Computed values

According to hybrid DFT (HSE06), Si on Ga's site next to interstitial N in wurtzite GaN (P63mc) (charge +1, spin 1/2, about Cs symmetry, nucleus: Ga with 4 N at 1.90 to 1.92 Å, 1.9 Å from the atom with the most spin, mean of 2 alike) (remark: the isotropic part lacks core polarization) has a principal ⁶⁹Ga hyperfine value (smallest in size) of -77.9 MHz, a principal ⁶⁹Ga hyperfine value (middle in size) of -79.5 MHz and a principal ⁶⁹Ga hyperfine value (largest in size) of -84.3 MHz.